Simulation summary

With PBE0-D3(BJ), we obtain for gaseous HfF4 (partial pressure 10 Pa in 100 Pa of N2) (remark: not checked against measurements) a log10 of the fraction of formula units in monomeric form at equilibrium at 100 °C of -0.3, a log10 of the fraction of formula units in monomeric form at equilibrium at 200 °C of 0.0, a log10 of the fraction of formula units in monomeric form at equilibrium at 300 °C of 0.0 and a log10 of the fraction of formula units in monomeric form at equilibrium at 400 °C of 0.0.